Simulation summary

| Compound | Case | Functional | Remark | Quadrupole coupling C_Q of ⁷¹Ga [MHz] |
|---|---|---|---|---|
| a-InGaZnO4 obtained at a quenching rate of 3 K ps⁻¹ | Ga atom (bonded to 4 O at 1.84 to 1.98 Å), no defects, quench #7 | LAK on r2SCAN geometries | such values missed their lab check; a learned potential made the glass | 15.6 |